Computed values

Calculations on the band of the rock of CH3 bonded to Si (the highest in wavenumber of 3 such; 3 modes per cell) at the reacting site after the step O-H* + SiMe3(NMe2) → O-SiMe3* + HNMe2 on hydroxylated (111) facet of bixbyite-structured Y$_{2}$O$_{3}$ with 3.1 bridged OH groups/nm² (cell area 1.9 nm²) with r2SCAN+rVV10 (remark: such values missed their lab check in r2SCAN+rVV10; the product may have lower forms) yield a harmonic wavenumber of the lowest mode in the band of 822 cm^-1 and a harmonic vibrational frequency of the band's highest mode of 848 cm^-1.